First-principles data

r2SCAN gives neutral arsenic on the rhodium site (AsRh) in ZrRhAs (space group F-43m) (24-atom cell, chemical potentials of the pure elements) (remark: doubtful: it includes the strain energy of another functional's geometry) a ΔE<sub>f</sub> of 4.74 eV.
r2SCAN+rVV10 predicts that a neutral tungsten vacancy defect (VW) in WMn<sub>2</sub>Si (space group P4/mmm) (32-atom cell, chemical potentials of the pure elements) has a ΔE<sub>f</sub> of 2.50 eV.
r2SCAN+SOC gives neutral interstitial copper (Cu<sub>i</sub>) in CsKZn<sub>2</sub>As<sub>2</sub> (space group P-3m1) (24-atom cell, chemical potentials of the pure elements) (remark: doubtful: it includes the strain energy of another functional's geometry) a ΔE<sub>f</sub> of 1.96 eV.
PBEsol+D3 gives a neutral chlorine vacancy defect (VCl) in rubidium calcium chloride (space group R3c) (30-atom cell, chemical potentials of the pure elements) (remark: doubtful: it includes the strain energy of another functional's geometry) a ΔE<sub>f</sub> of 5.27 eV.
SevenNet-0 (machine-learned potential) gives neutral interstitial oxygen (O<sub>i</sub>) in Ca<sub>2</sub>Mg<sub>3</sub>Zn (space group R-3m) (24-atom cell, chemical potentials of the pure elements) a ΔE<sub>f</sub> of -4.72 eV.
SevenNet-l3i5 (machine-learned potential) gives a neutral Ir interstitial in Mg3Y3IrPt2 (space group P31m) (27-atom cell, from the pure elements) a ΔE<sub>f</sub> of 0.95 eV.
TPSS gives a neutral germanium vacancy defect (VGe) in BaMg<sub>2</sub>AgGe (space group I4mm) (25-atom cell, chemical potentials of the pure elements) (remark: doubtful: it includes the strain energy of another functional's geometry) a ΔE<sub>f</sub> of 1.91 eV.
optB88-vdW predicts that neutral rhodium on the germanium site (RhGe) (site 1 of 2) in BaCaRh<sub>2</sub>Ge<sub>2</sub> (space group P4mm) (24-atom cell, chemical potentials of the pure elements) has a ΔE<sub>f</sub> of 1.55 eV.
r2SCAN predicts that a neutral Ti vacancy (site 2 of 3) in Ti3NbAl2C2 (space group P3m1) (32-atom cell, from the pure elements) has a ΔE<sub>f</sub> of 5.89 eV.
OFR2 predicts that a neutral Ta vacancy (9-fold site) in Ta2Si (space group Pnma) (24-atom cell, Si-rich) (remark: doubtful: it includes the strain energy of another functional's geometry) has a ΔE<sub>f</sub> of 2.67 eV.
r2SCAN gives neutral magnesium on the arsenic site (MgAs) (6-fold site) in MgRu<sub>6</sub>As<sub>4</sub> (space group P-6m2) (33-atom cell, chemical potentials of the pure elements) a ΔE<sub>f</sub> of 2.78 eV.
OFR2 predicts that a neutral gold vacancy defect (VAu) in Ba<sub>2</sub>AgAuSb<sub>2</sub> (space group P-6m2) (24-atom cell, chemical potentials of the pure elements) (remark: doubtful: it includes the strain energy of another functional's geometry) has a ΔE<sub>f</sub> of 1.00 eV.
LDA predicts that a neutral lanthanum vacancy defect (VLa) (next to 3 Sb and 3 Te) in La<sub>8</sub>SnSb<sub>3</sub>Te<sub>4</sub> (space group R-3m) (32-atom cell, chemical potentials of the pure elements) (remark: doubtful: it includes the strain energy of another functional's geometry) has a ΔE<sub>f</sub> of 3.34 eV.
BLYP predicts that a neutral oxygen vacancy defect (VO) (site 3 of 3) in Ag<sub>2</sub>P<sub>2</sub>O<sub>7</sub> (space group C2/m) (33-atom cell, chemical potentials of the pure elements) (remark: doubtful: it includes the strain energy of another functional's geometry) has a ΔE<sub>f</sub> of 1.52 eV.
MACE-MPA-0 (machine-learned potential) gives a neutral Br interstitial in Tl2InBiBr6 (space group R3) (30-atom cell, from the pure elements) a ΔE<sub>f</sub> of -0.47 eV.
LDA gives neutral cadmium on the magnesium site (CdMg) (next to 3 S and 1 Se) in Mg<sub>3</sub>Cd<sub>3</sub>S<sub>2</sub>Se<sub>4</sub> (space group P3m1) (36-atom cell, chemical potentials of the pure elements) (remark: doubtful: it includes the strain energy of another functional's geometry) a ΔE<sub>f</sub> of 1.41 eV.